{"formula": "monoclinic ordered Sb2S0.5Te2.5", "sg": "Cm, No. 8", "case": "sheet, 2L", "xc": "HLE17", "theoretical Eg^dir [eV]": 0.590}